When the gas-phase dissociation Hhfac → CF3C(OH)CC(O)CF3 + H (parent molecule: hexafluoroacetylacetone (enol)) is calculated with r2SCAN-D4//ωB97X-D3(BJ) (remark: not checked against measurements), the bond dissociation energy (BDE) at 0 K is 4.84 eV. When an In atom (bonded to 5 O; 3.65 Å from the defect) at interstitial H (charge +1; as a hydroxyl; nearest metals Zn at 2.3 Å, In at 2.6 Å, In at 2.8 Å, Ga at 2.8 Å and Zn at 3.3 Å) in amorphous indium gallium zinc oxide with an atomic ratio of In:Ga:Zn = 1:1:2 is calculated with HSE06 on r2SCAN geometries (remark: such values missed their lab check, which had only other elements; a learned potential made the glass), the ¹¹⁵In NQCC (C_Q) is -255 MHz. When a tantalum interstitial in β-Si3N4 (charge 0, spin 1/2, about S6 symmetry, nucleus: Ta with 6 N at 2.44 Å and 6 Si at 2.76 Å, part of the defect and with the most spin) is calculated with hybrid DFT (HSE06), the Voronoi spin population of the atom is 0.764 electrons, the s contribution to the site's PAW-sphere spin magnetisation is 0.455 electrons, the p-projected spin magnetization within the atom's PAW sphere is -0.003 electrons and the integrated d spin density inside the atomic PAW sphere is 0.493 electrons. When gaseous AlClBr⁺ (singlet, cation of: bromochloroaluminium) is calculated with ωB97X-D3(BJ), the Hirshfeld partial charge on aluminum is 0.90 e, the Hirshfeld partial charge on chlorine is 0.01 e and the Hirshfeld partial charge on bromine is 0.10 e. We ran DLPNO-CCSD(T)/CBS//B3LYP-D4 plus ωB97M-V/SMD solvation on HF-induced Al–O bond scission in Al(OH)2(H2O)-OSi(OH)3 (a cluster representing aluminum silicate) in water (3 further explicit waters, etchant at 1 mol/L, a path on which the metal first binds the new group) (remark: this method missed its lab check; the metal has fewer neighbors than in many solids, so may react far more easily than its film; the metal may hold too few waters; ωB97M-V's barriers on metals are below measured ones; forms with a further bridge, which can be much lower, were left out) and found that its Gibbs energy of activation at 25 °C taken as the largest increase from the reactants or any preceding minimum is 46.3 kJ/mol and its log10 of the pseudo-first-order Eyring rate constant per bond in s⁻¹ at 25 °C and 1 mol/L etchant is 4.7. When the reaction CHNH2* → CHNH* + H* on Si-terminated TaSi2(10-12) is calculated with rev-vdW-DF2 (remark: the surface itself rearranges), the TS N···H distance (bond cleavage) is 1.60 Å, the magnitude of the imaginary vibrational wavenumber at the saddle point, slab kept rigid is 1168 1/cm, the q_Bader(ads) at the TS is -1.45 e and the ZPE correction to E_a,fwd is -0.23 eV. When an In atom (with a share of the trapped electrons; neighbours O at 2.13, 2.15, 2.16 and 2.37 Å; nearest metal Zn at 2.78 Å; 2.76 Å from the defect) at an O vacancy holding one H (charge -1; as H on metal; the missing O was bonded to 2 In and 2 Zn; nearest metals In at 2.1 Å, Zn at 2.2 Å, Zn at 2.3 Å, In at 2.4 Å and In at 2.8 Å) in amorphous indium gallium zinc oxide with an atomic ratio of In:Ga:Zn = 4:2:3 is calculated with DFT (r2SCAN) (remark: not checked against measurements; a learned potential made the glass; it may ionize in a larger cell; metals trap two of the electrons, and in HSE06 such forms are almost never as stable as charge +1; without the cell's charged background, about 0.2 eV higher per unit of positive charge; with the core hole its sign may differ), the initial-state In 1s core-level shift (CLS) from the mean In binding energy in the defect-free film is -0.27 eV and the In 1s binding energy shift in the initial-state approximation, relative to the same atom without the defect is 0.01 eV. When the 180° wall between polar domains on the (10-10) plane of wurtzite Al0.796B0.204N (the zigzag inversion boundary IDB*, one random arrangement of 216 sites) is calculated with HSE06 on r2SCAN+rVV10 geometries (remark: not checked against measurements), the domain wall energy is 234 mJ/m². When an O atom (neighbours Ga at 1.87 Å (which has 4 O), In at 2.11 Å (4 O), In at 2.15 Å (5 O); 2.5 Å from the defect) at an O vacancy (charge 0; the missing O was bonded to 3 In; nearest metals In at 1.8 Å, In at 2.3 Å, In at 2.3 Å, In at 3.1 Å and In at 3.6 Å) in amorphous In-Ga-Zn oxide (In:Ga:Zn = 10:1:1) is calculated with r2SCAN with a full core hole (remark: such values missed their lab check; a learned potential made the glass; it may ionize in a larger cell), the O K-edge onset energy relative to that of the same atom in the defect-free cell is -0.52 eV and the O K-edge NEXAFS centroid shift referenced to the same atom without the defect is -0.07 eV. We ran optB88-vdW//rev-vdW-DF2 on the decomposition of surface-bound CH3CHCH2 to surface-bound CH3CHCH and hydrogen adatom on Mo(111) (remark: the same calculation in rev-vdW-DF2 missed its lab check) and found that its reaction barrier measured from the adsorbed reactant is 0.71 eV and its transition-state energy referenced to the vapour-phase reactant is -0.75 eV. When tungsten at the boron position in zinc-blende BP (charge +1, 2 unpaired electrons, no free-carrier scattering, 1e20 defects/cm³) is calculated with r2SCAN + T-matrix and Boltzmann transport (remark: this method missed its lab check on dopants that give free carriers; leaves out scattering by the defect's spin or reorientation), the k_L (T = 300 K, boundary scattering length 20 nm) is 24.6 W m-1 K-1, the k_L (T = 300 K, boundary scattering length 100 nm) is 49.9 W m-1 K-1 and the k_L (T = 300 K, boundary scattering length 1000 nm) is 73.1 W m-1 K-1. We ran HSE06-D3(BJ)//r2SCAN+rVV10 on the reaction H* + H* → H2(g) (recombinative desorption) at neighbouring atoms of two dimers in one row (Si-H and Si-H) on otherwise clean Si(001)-2×1 with one P atom as the first atom's dimer partner (2.36 nm² cell) (remark: not checked against measurements; a bare dimer is flat rather than buckled in some state; its electronic state is in doubt) and found that its net reaction energy to the desorbed, separated products is 2.09 eV, its E_rxn, adsorbed final state, no desorption is 2.09 eV and its E_des of the gaseous product is 0.01 eV. When the second transition state for H3PO4-assisted hydrolysis of the Si–N bond in the silicon nitride cluster model Si(OH)3-NHSi(OH)3 in aqueous solution (3 further explicit waters, etchant at 1 mol/L, associative path; at this point: Si-N breaks and H transfer) is calculated with B3LYP-D4/C-PCM (remark: a structure keeps a stray imaginary mode), the r(Si–N_leaving) is 2.482 Å and the magnitude of the imaginary frequency ν‡ is 157 1/cm. When an In atom (bonded to 4 O; to 5 O without the defect; 2.16 Å from the defect) at an O vacancy (charge 0; the missing O was bonded to 2 In and 1 Zn; nearest metals In at 1.3 Å, In at 2.2 Å, Zn at 2.8 Å, Ga at 3.2 Å and In at 3.5 Å) in amorphous indium gallium zinc oxide with an atomic ratio of In:Ga:Zn = 3:1:1 is calculated with LAK on r2SCAN geometries (remark: such values missed their lab check, which had only other elements; a learned potential made the glass; includes a lasting rearrangement of the glass; the sign means little, as η is near 1), the ¹¹⁵In NQCC (C_Q) is -266 MHz. We ran rev-vdW-DF2 on r2SCAN+rVV10 geometries on single Ru atom on a pristine 2D InSe sheet, one monolayer thick and freestanding (remark: not checked against measurements; may not be converged) and found that its penetration barrier through the sheet from the most stable site is 3.04 eV. When the band of the bend of OH bonded to Si (mixed with the motion of the slab's own bonds; Si-O stretch of OH bonded to Si; 2 modes per cell) at the reacting site before the step O-H* + RuCp2 → O-Ru(C5H5)* + CpH on alpha-cristobalite SiO2 (101) surface carrying 4.9 × 10¹⁴ single silanols/cm² (1.6 nm² cell) is calculated with r2SCAN+rVV10 (remark: such values missed their lab check in r2SCAN+rVV10), the intensity-weighted band centre (harmonic) is 982 1/cm and the ω_harm (D in place of H) is 770 1/cm.